{"compound": "beta-tridymite SiO2", "system": "under biaxial strain of -1% in the (0001) plane", "method": "PBEsol", "remark": "doubtful", "mh* (harmonic average over directions) [mₑ]": 1.432}
{"compound": "Hf2Zr3O10", "space_group": "I4/mmm", "system": "+2% biaxial strain in the (001) plane", "method": "PBE", "mh* (harmonic average over directions) [mₑ]": 0.710}